Computed values

* NbSn2S4Se2 (C2/m), sheet, 2 layers: HISS calculated energy band gap 0.00 eV